* AgF3 [C2/c], F vacancy: the study of a defect (r2SCAN, against HSE06's band edges) defect formation energy for a midgap Fermi level, minimized over the allowed atomic chemical potentials 0.93 eV
* BiTa3Nb15Sb10HTe31 [Cm], no spin: r2SCAN+rVV10 crystallographic density Dx 8.41 g/cc, energy of cohesion 4.32 eV per atom
* Cu1 Ni5 Pt5 Ru1 [Pmmm, no. 47]: r2SCAN meta-GGA volume 13 Å³ per atom
* Ga2 Hg1 P4 Sn1 [I-4, no. 82]: r2SCAN+rVV10 volume 22 Å³ per atom
* Li3 Na1 O2 [P4/nmm, no. 129]: r2SCAN meta-GGA crystallographic density Dx 2.35 g/cc, decomposition energy (negative if stable) 9 meV/atom, energy of cohesion 3.73 eV per atom
* Cd(ClO4)2 [Pa-3], carriers: electrons: HSE06 hybrid DFT HSE06 electron effective mass along the lightest direction 0.49 m₀, largest principal electron effective mass (HSE06) 0.49 m₀, assured m*_DOS,e (HSE06) 0.48 m₀, electron complexity factor (HSE06) 1, assured electron Fermi-surface complexity factor Nv*K* at the HSE06 level 1, smallest HSE06 direct gap between the first and second conduction bands near the band edge 1.96 eV
* Na1 O3 Rb1 Te1 [P2_1/c, no. 14]: r2SCAN+rVV10 volume 18 Å³ per atom
* Li1 O2 W1 [P-1, no. 2]: r2SCAN meta-GGA bulk modulus K 170 GPa
* Ag1 Au2 In3 O6 [C2/m, no. 12]: the study of doping limits (r2SCAN+rVV10, against HSE06's band edges) Fermi-level limit for hole doping, measured upward from the top of the valence band -0.77 eV, n-type doping limit below the conduction band minimum 0.03 eV
* Al1 Be2 Sb1 Te2 [Imm2, no. 44]: r2SCAN+rVV10 bulk modulus K 58 GPa
* Cs3 S4 Sb1 [Pnma, no. 62], (100) facet: r2SCAN+rVV10 surface energy 0.3 J/m²
* Ba2 La4 Pb6 S22 V5 [P-1, no. 2]: r2SCAN+rVV10 net spin moment 0.0 μ_B/atom